{"formula": "fluorinated α-phase Al2O3(0001) with 10.2 F per square nanometre", "case": "reaction Al* + 3 F* + 2 CH3OH(g) → Al vacancy + AlF(OCH3)2(g) + 2 HF(g) at a top Al atom (originally bonded to 3 F and 3 O), rebuilt surface geometry, in-plane cell area 1.37 nm²", "xc": "rev-vdW-DF2//r²SCAN+rVV10", "remark": "r2SCAN+rVV10 missed its lab check on which materials etch; the starting site has a lower form; the surface has many rebuilt forms, and lower ones may exist", "ΔE_rxn per atom removed (overall reaction) [eV]": 4.99}